{"formula": "TaIr₂Ge₂", "sg": "Pnnm", "xc": "r2SCAN", "states at the Fermi level [per eV per atom]": 0.40}
{"formula": "Ba₂AgO", "sg": "P2₁/c", "xc": "r2SCAN+rVV10", "states at the Fermi level [per eV per atom]": 0.53}
{"formula": "Zr₃Mn₂Ga₆", "sg": "Pmmn", "xc": "r2SCAN", "states at the Fermi level [per eV per atom]": 0.57}
{"formula": "La₄Te₂S₃", "sg": "Cmce", "xc": "r2SCAN+rVV10", "states at the Fermi level [per eV per atom]": 0.24}
{"formula": "ZrIrPdAl", "sg": "F4̄3m", "xc": "r2SCAN", "states at the Fermi level [per eV per atom]": 0.50}
{"formula": "Mg₃AuN", "sg": "Pm3̄m", "xc": "r2SCAN", "states at the Fermi level [per eV per atom]": 0.26}
{"formula": "ScP (scandium monophosphide)", "sg": "P6₃/mmc", "xc": "r2SCAN", "states at the Fermi level [per eV per atom]": 0.11}
{"formula": "Hf₄ZnPN₂", "sg": "P6̄m2", "xc": "r2SCAN", "states at the Fermi level [per eV per atom]": 0.22}
{"formula": "TiFeCoSn", "sg": "F-43m", "xc": "r2SCAN", "states at the Fermi level [per eV per atom]": 0.32}
{"formula": "Hf₃V₈Sn", "sg": "P3m1", "xc": "r2SCAN", "states at the Fermi level [per eV per atom]": 1.02}
{"formula": "Ca₄MgAg₅", "sg": "P4/mmm", "xc": "r2SCAN", "states at the Fermi level [per eV per atom]": 0.62}
{"formula": "Cs₃Mo₆O₂(PO₄)₂(P₂O₇)₄", "sg": "P1̄", "xc": "r2SCAN+U", "states at the Fermi level [per eV per atom]": 0.066}
{"formula": "Mg₂AgAu", "sg": "Fm3̄m", "xc": "r2SCAN", "states at the Fermi level [per eV per atom]": 0.26}
{"formula": "Ag₅Au₂Zn₁₂", "sg": "C2/m", "xc": "r2SCAN", "states at the Fermi level [per eV per atom]": 0.23}
{"formula": "V₄Mn₂Fe₃", "sg": "P3̄m1", "xc": "r2SCAN", "states at the Fermi level [per eV per atom]": 0.46}
{"formula": "ScSnTe₃", "sg": "P2₁/m", "xc": "r2SCAN+rVV10", "states at the Fermi level [per eV per atom]": 0.36}
{"formula": "Sc2MnFe5B2", "sg": "P4/mbm", "xc": "r2SCAN", "states at the Fermi level [per eV per atom]": 0.42}
{"formula": "Co₃S₄ (cobalt(II,III) sulfide)", "sg": "C2/m", "xc": "r2SCAN", "states at the Fermi level [per eV per atom]": 0.21}
{"formula": "ErNiGe₂", "sg": "Immm", "xc": "r2SCAN", "states at the Fermi level [per eV per atom]": 0.35}
{"formula": "YRh₆P₄", "sg": "P6̄", "xc": "r2SCAN", "states at the Fermi level [per eV per atom]": 0.39}
{"formula": "Mg2Pd2Zn", "sg": "Immm", "xc": "r2SCAN", "states at the Fermi level [per eV per atom]": 0.30}
{"formula": "Pd₃PtSi₂", "sg": "Pmc2₁", "xc": "r2SCAN", "states at the Fermi level [per eV per atom]": 0.18}
{"formula": "Li2Mg2NiPtIn2", "sg": "P-4m2", "xc": "r2SCAN", "states at the Fermi level [per eV per atom]": 0.34}
{"formula": "Sr₆BiSe₄", "sg": "Cmcm", "xc": "r2SCAN+rVV10", "states at the Fermi level [per eV per atom]": 0.026}